We ran r2SCAN meta-GGA on Ru2LaSb2 in P4/nmm, no. 129 and found that its Drude plasma frequency is 3.54 eV, its RMS Fermi velocity is 4.09 ×10⁵ m/s, its ρ_0 × λ is 17.3 ×10⁻¹⁶ Ω m², its minimum plasma frequency is 1.81 eV, its maximum plasma frequency is 4.15 eV and its ρλ product along the best axis is 13.0 ×10⁻¹⁶ Ω m².
When La3Mg3TlIn2 in P-62m is calculated with r2SCAN meta-GGA, the La 5d contribution to N(E_F) in states per eV per La atom is 0.22, the La 4f contribution to N(E_F) in states per eV per La atom is 0.024, the Tl 6s contribution to N(E_F) in states per eV per Tl atom is 0.001, the Tl 6p contribution to N(E_F) in states per eV per Tl atom is 0.077, the In 5s contribution to N(E_F) in states per eV per In atom is 0.001 and the In 5p contribution to N(E_F) in states per eV per In atom is 0.12.
When U2LiCs3Te6 in C2/m, no. 12 is calculated with r2SCAN+rVV10, the magnitude of the U spin magnetic moment with spin-orbit coupling is 2.07 Bohr magnetons and the net spin magnetic moment including spin–orbit interaction is 3.82 μB per formula unit.
When AgCuTiTe3 in C2/m is calculated with r2SCAN+rVV10, the ΔE_f is -0.43 eV/atom.
We ran r2SCAN with spin–orbit coupling on C10H10ClNO4 in P21/m, no. 11 and found that its energy separation of the spin-split valence bands is 0.00 meV, its k-linear spin-splitting coefficient of the valence band is 0.00 eV Å, its conduction band spin-splitting energy is 0.00 meV and its conduction-band spin-splitting coefficient α is 0.00 eV Å.
When SnSc3 in P63/mmc, no. 194 is calculated with r2SCAN meta-GGA, the bulk modulus is 72 GPa.
When SrAuGa2Sn in Imm2 is calculated with r2SCAN meta-GGA, the maximum ρλ over the transport axes is 24.6 ×10⁻¹⁶ Ω m².
As measured, CuCl2 (C2/m) has a density of 3386 kg/m³ (298 K). When tolbachite (CuCl2) is calculated with r2SCAN+rVV10, the modulus of rigidity (G) is 12.5 GPa, the elastic modulus is 31.6 GPa, the Poisson's ratio ν is 0.27, the density is 3.51 g/cm^3, the bulk modulus under hydrostatic loading is 17.8 GPa and the universal anisotropy factor A_U is 3.8.
When TaFrF6 in R-3, no. 148 is calculated with r2SCAN shifted to the HSE06 gap with spin–orbit coupling, the static index of refraction (electronic only) is 1.51, the high-frequency dielectric constant is 2.27, the index of refraction n for 589 nm light is 1.52, the static electronic birefringence is 0.012, the 589 nm birefringence is 0.013 and the Abbe number is 71.
We ran r2SCAN meta-GGA on GaPdNb in I4mm, no. 107 and found that its reflectivity at 450 nm is 49 %, its reflectivity at 550 nm is 52 %, its reflectivity at 633 nm is 53 % and its reflectivity at 650 nm is 53 %.
We ran r2SCAN meta-GGA on Cs2AgClF8 in Immm and found that its electric field gradient (EFG) V_zz at cesium nuclei is -4.95 ×10²¹ V/m², its asymmetry parameter of the electric field gradient at Cs is 0.03, its magnitude of C_Q(Cs) is 0.411 MHz, its highest ν_NQR(Cs) is 0.088 MHz, its electric field gradient (EFG) V_zz at silver nuclei is -15.8 ×10²¹ V/m² and its asymmetry parameter of the electric field gradient at Ag is 0.22.
We ran r2SCAN meta-GGA on IrYAs in P-62m, no. 189 and found that its bulk modulus is 154 GPa.
When PtCoS4 in P2/m, no. 10 is calculated with r2SCAN+rVV10, the mean atoms-in-molecules (AIM) basin volume for Co is 9.2 Å^3, the mean atoms-in-molecules (AIM) basin volume for Pt is 15.7 Å^3 and the mean atoms-in-molecules (AIM) basin volume for S is 18.3 Å^3.
When Ru3V2Ge2 in R3m, no. 160 is calculated with r2SCAN meta-GGA, the linear pressure coefficient of E_g is -4.0 meV/GPa, the theoretical dE_g/d ln V is 0.91 eV, the theoretical derivative of the smallest direct gap with respect to ln V is 0.12 eV and the bulk modulus under hydrostatic loading is 229 GPa.
When KAgZnS2 in Cmme is calculated with r2SCAN+rVV10, the V/N is 23.5 Å^3/atom.
When BaLiCsF4 in Cmcm, no. 63 is calculated with r2SCAN meta-GGA, the m_e* (DOS) is 0.66 m_0, the effective conduction band density of states (300 K) is 1.4e+19 cm^-3, the ΔE to next CB is 0.57 eV, the hole mass is 2.3 m_0, the m_h* (DOS) is 8.0 m_0 and the N_V (300 K) is 5.7e+20 cm^-3.
We ran r2SCAN meta-GGA on ordered Mg1.5Zn0.5Ag3 in P21/m, no. 11 and found that its Drude plasma frequency is 6.93 eV, its RMS Fermi velocity is 10.8 ×10⁵ m/s, its ρ_0 × λ is 11.6 ×10⁻¹⁶ Ω m², its minimum plasma frequency is 6.28 eV, its maximum plasma frequency is 7.60 eV and its ρλ product along the best axis is 9.88 ×10⁻¹⁶ Ω m².
We ran r2SCAN meta-GGA on TiNiIrPt in Pmmm and found that its volume-normalized absorption cross section of a small nanosphere in water (400–700 nm) is 6.3 μm²/μm³ and its volume-normalized absorption cross section of a small nanosphere in water (700–1350 nm) is 2.2 μm²/μm³.
We ran r2SCAN meta-GGA on VGaMg2O6 in R3, no. 146 and found that its hole effective mass in the ab plane is 1.8 m_0 and its effective mass of holes in the c direction is 47 m_0.
When FeNi9Pt2 in P4/mmm is calculated with r2SCAN meta-GGA, the V/N is 11.5 Å^3/atom.
We ran r2SCAN meta-GGA on Zn2V6C in P-62m, no. 189 and found that its modulus of rigidity (G) is 85.0 GPa, its elastic modulus is 220 GPa, its Poisson's ratio ν is 0.29, its density is 6.64 g/cm^3, its bulk modulus under hydrostatic loading is 177 GPa and its universal anisotropy factor A_U is 0.61.
We ran r2SCAN meta-GGA on Ir5Hf4Mg in P4/mmm, no. 123 and found that its imaginary dielectric function ε_2 (interband only) at 0.5 eV is 52, its imaginary dielectric function ε_2 (interband only) at 0.75 eV is 24, its imaginary dielectric function ε_2 (interband only) at 1 eV is 28, its imaginary dielectric function ε_2 (interband only) at 1.25 eV is 22, its imaginary dielectric function ε_2 (interband only) at 1.5 eV is 19 and its imaginary dielectric function ε_2 (interband only) at 2 eV is 13.
When Au3Ta in P4/mmm, no. 123 is calculated with r2SCAN meta-GGA, the Ta 5d contribution to N(E_F) in states per eV per Ta atom is 1.12 and the Au 5d contribution to N(E_F) in states per eV per Au atom is 0.12.
We ran r2SCAN meta-GGA on the 193Ir Mössbauer resonance in Al2Ir2La in P4/nmm, no. 129 and found that its mean IS (vs. metallic Ir) is 1.11 mm/s.